DFT results

monoanion [As(HO₂)₃(OH)₃]⁻ in water solution, octahedral, singlet, ligand bound by 3 O, protonated at O ×3; ligand, in any protonation state: peroxide by B3LYP-D4/C-PCM with no outer waters => shortest As–O bond distance to the ligand 1.905 Å, longest bond length from As to the ligand's O 1.930 Å, shortest arsenic–hydroxide bond length 1.819 Å, longest As–OH bond length 1.828 Å